AlIn$_2$P$_2$Sb (space group Imm2), (010)-oriented surface, 8.5 Å film; PBE0@PBE; CBM depth below vacuum 3.5 eV
lanthanum yttrium oxide (LaYO$_3$) (space group P3m1), (11$\bar{2}$0)-oriented surface, 5.7 Å film; PBEsol; CBM depth below vacuum 1.3 eV
hawleyite (cadmium sulfide), (110)-oriented surface, 16.7 Å film; r2SCAN; CBM depth below vacuum 4.5 eV [measured: CdS (P63mc): electron affinity = 4.5 eV]
ordered SnS$_{0.5}$Se$_{0.5}$ (space group Pmn2$_1$), (100)-oriented surface, 6.2 Å film; PBEsol; CBM depth below vacuum 4.4 eV
CaC2-type barium peroxide, (110)-oriented surface, 16.0 Å film; PBEsol; CBM depth below vacuum 1.1 eV
hafnium oxide (HfO$_2$) (space group P4$_2$/nmc), (100)-oriented surface, 3.6 Å film; PW91; CBM depth below vacuum 2.2 eV [measured: HfO2 (phase not stated): electron affinity = 2.5 eV]
ordered HfSe$_{0.5}$S$_{1.5}$, isolated sheet; PBEsol; CBM depth below vacuum 5.3 eV
tantalum pentoxide (Ta$_2$O$_5$) (space group Pmmn), (010)-oriented surface, 19.7 Å film; LDA; CBM depth below vacuum 5.0 eV [measured: Ta2O5 (phase not stated): electron affinity = 3.3 eV]
Si2N2O (space group Cmc21), (110) surface, 18.9 Å film; PBE+D3(BJ); CBM depth below vacuum 3.0 eV
ordered Ga$_{0.5}$Al$_{0.5}$As (space group Pmn2$_1$), (110)-oriented surface, 10.8 Å film; HSE06@PBE; CBM depth below vacuum 3.7 eV
A-type lanthanum oxide, (0001)-oriented surface, 6.0 Å film; HSE06@PBE; CBM depth below vacuum 1.3 eV [measured: La2O3 (P-3m1): electron affinity = 1.9 eV]
ordered Zr$_{0.5}$Ti$_{0.5}$O$_2$ (space group P2$_1$/m), (010)-oriented surface, 5.4 Å film; WC; CBM depth below vacuum 3.8 eV
Cu2SO4 (space group Fddd), sheet, 2 layers; r²SCAN+D4; CBM depth below vacuum 3.3 eV
SSeSn, isolated sheet; PBE+D3(BJ) (remark: doubtful); CBM depth below vacuum 5.2 eV
alpha-quartz beryllium fluoride, (0001)-oriented surface, 5.3 Å film; PBE+D3; CBM depth below vacuum 2.3 eV
gallium arsenide (GaAs), (110) slab, about 8 Å thick, with P for the outermost As; PBEsol; CBM depth below vacuum 4.2 eV